ullmannite-type IrBiSe was studied in PET-MAD-S 1.6 (machine-learned potential), where its formation energy per atom equals -0.32 eV per atom.
A (11-20) slab of scandium indium selenide ScInSe2 (R3m, #160) (7.6-Å-thick slab) was studied in HSE06 hybrid DFT, where its VBM depth below vacuum equals 5.06 eV.
Cd4ZnS4Te (I-4m2, #119) was studied in DFT (PBEsol), where its orientationally averaged effective hole mass (harmonic average) equals 0.520 m0, its polycrystalline shear modulus in the Voigt-Reuss-Hill approximation equals 17.93 GPa, its modulus of elasticity (Hill average) equals 48.86 GPa, its elastic stiffness constant C11 equals 91.03 GPa and its elastic stiffness constant C12 equals 35.27 GPa.
Within GW (G0W0@PBEsol), an OI-hafnium oxide(010) slab (5.0-Å-thick slab) is found to have a theoretical lowest direct bandgap of 5.939 eV. Experimentally, bulk HfO2 (phase not stated) has a smallest direct gap of 5.9 eV.
A neutral Cu-on-Pt antisite in Co3PtCu4 (P2/m) (32-atom cell, from the pure elements) was studied in r2SCAN meta-GGA, where its defect formation enthalpy ΔHf equals 0.39 eV.
Within DFT (PBEsol), a Bi2InSbTe6(010) slab (Imm2, #44) (12.7-Å-thick slab) is found to have a mean nearest-neighbour (NN) spacing of 2.943 Å and a minimum atomic pair distance r_min of 2.779 Å.
Within rev-vdW-DF2, a two-dimensional (2D) nanosheet of NbAsSe5 (P2_1/m, #11) (1-layer) (remark: doubtful: it includes the strain energy of another functional's geometry) is found to have a formation energy per atom of -0.34 eV per atom.
A copper-on-nickel substitution (site 1 of 5) in Fe3CoNi12 intermetallic (P4/mmm, #123) (dopant: Cu, 4.17%) was studied in r2SCAN meta-GGA, where its N(E) within ~0.4 eV of EF equals 0.731 states/eV per atom, its spin polarisation in the vicinity of the Fermi level equals -63.62 %, its total magnetization of the cell equals 39.08 μB and its maximum local spin moment equals 3.197 μB.
Within HSE06 hybrid DFT, a bromine-on-chlorine substitution (4-fold site) in rubidium lithium chloride RbLiCl2 (P4/nmm, #129) (dopant: Br, 6.25%) is found to have a theoretical largest spacing between adjacent energy levels near the Fermi level of 5.842 eV and a theoretical E_LUMO − E_HOMO of 5.842 eV.
Within DFT (PBEsol), a bismuth phosphate(100) slab (Cmcm, #63) (3.5-Å-thick slab) is found to have a VBM depth below vacuum of 7.27 eV.
An iodine-on-tellurium substitution (next to 1 Ca and 5 La) in calcium lanthanum telluride CaLa4Te5 (I4/m, #87) (site fraction 1/15) was studied in r2SCAN meta-GGA, where its N(E) within ~0.4 eV of EF equals 0.628 states/eV per atom.
BaSr2Ag6 intermetallic (P6/mmm, #191) was studied in HISS, where its theoretical band-gap energy equals 0.00 eV.